Computed values

Formula	Symmetry	System	Method	Cell parameter a [Å]	Lattice constant b [Å]	Unit-cell edge length c [Å]	Volumetric mass density [g/cm³]	Average distance from each atom to its closest neighbor [Å]	Shortest center-to-vertex distance in the O coordination polyhedron [Å]
ordered BaZr0.5Ti0.5O3	No. 25	+1.6% uniaxial strain along [100]	PBEsol	4.168	8.080	4.146	6.063	2.143	1.820